Calculated properties

NHN(a) → NH(a) + N(a) on the Rh(100) facet / rev-vdW-DF2 (remark: this method missed its lab check) / forward barrier E_a,fwd, referenced to the adsorbed reactant 0.83 eV
elementary step SiH₃OC(CF₃)(CHC(CF₃)(O))* → SiH₃* + hfac* over Ir(111), hfac: hexafluoroacetylacetonate / r²SCAN+rVV10//rev-vdW-DF2 (remark: the same calculation in rev-vdW-DF2 missed its lab check; the path may rise further; it probably has a faster way to split; only an estimate, as no saddle converged; further bonds break past the saddle) / forward barrier E_a,fwd, referenced to the adsorbed reactant 0.05 eV / transition-state energy referenced to the vapor-phase reactant -0.30 eV
CH₃CH(CH₃)OH* → CH₃C(CH₃)OH* + H* on Mo(110) precovered with 5.3 I/nm², supercell area of 1.12 nm² / optB88-vdW//rev-vdW-DF2 (remark: the same calculation in rev-vdW-DF2 missed its lab check on clean surfaces' barriers; the layer rearranges into a higher form than its reference, and a lower one may exist) / forward barrier E_a,fwd, referenced to the adsorbed reactant 1.81 eV / transition-state energy referenced to the vapor-phase reactant 1.00 eV / difference in gas-referenced transition-state energy between the covered and clean surfaces (covered − clean) 1.13 eV
reaction Ru(CO)* → Ru* + CO* on Al-terminated RuAl(100) precovered with 16.7 O per nm², supercell area of 1.07 nm² / RPBE//rev-vdW-DF2 (remark: the surface itself rearranges; the layer rearranges into a lower form than its reference; the layer has a lower arrangement that the search missed; counts from the reactant's rearranged layer; the top may be too high, as its layer is in a higher form than the reactant's; only an estimate, as no saddle converged) / forward barrier E_a,fwd, referenced to the adsorbed reactant 1.54 eV
reaction Cu(Me-amd)* → Cu* + Me-amd* on Al-terminated θ-CuAl2(001) precovered with 6.8 CH3 per nm², 1.46 nm² cell, Me-amd: N,N'-dimethylacetamidinate / optB88-vdW//rev-vdW-DF2 (remark: the same calculation in rev-vdW-DF2 missed its lab check on clean surfaces' barriers; the surface itself rearranges; the layer rearranges into a higher form than its reference, and a lower one may exist; the saddle has no imaginary mode on a rigid slab) / forward barrier E_a,fwd, referenced to the adsorbed reactant 0.14 eV
reaction SiH3CH3* → CH3* + SiH3* on Si-terminated CoSi2(111) precovered with 3.4 (EtCp) per nm², supercell area of 1.49 nm² / RPBE//rev-vdW-DF2 (remark: the layer has a lower arrangement that the search missed; only an estimate, as no saddle converged; the reactant is unbound in this method, so this means little) / forward barrier E_a,fwd, referenced to the adsorbed reactant 3.86 eV
reaction Ru(MeCp)2* → Ru(cyclo[C(CH2)CHCHCHCH])(MeCp)* + H* on Ru(0001) precovered with 10.1 H per nm², supercell area of 1.59 nm² / RPBE//rev-vdW-DF2 (remark: the search may have missed a lower arrangement of the layer; the reactant is unbound in this method, so this means little) / forward barrier E_a,fwd, referenced to the adsorbed reactant 0.80 eV
the reaction Al(dmap)Cl* → AlCl* + dmap* on Al-terminated NiAl(100), dmap: 1-dimethylamino-2-propoxide / optB88-vdW//rev-vdW-DF2 (remark: the same calculation in rev-vdW-DF2 missed its lab check; DFT didn't follow the whole path) / forward barrier E_a,fwd, referenced to the adsorbed reactant 0.69 eV
the reaction SiH3N(CH3)2* → N(CH3)2* + SiH3* on Si-terminated tetragonal MoSi2(112) precovered with 6.5 Br per nm², 1.24 nm² cell / r²SCAN+rVV10//rev-vdW-DF2 (remark: the same calculation in rev-vdW-DF2 missed its lab check on clean surfaces' barriers; the surface itself rearranges; the layer rearranges into a higher form than its reference, and a lower one may exist; the layer has a lower arrangement that the search missed; the barrier may be too high, as the path starts above the reactants' lowest state) / forward barrier E_a,fwd, referenced to the adsorbed reactant 2.06 eV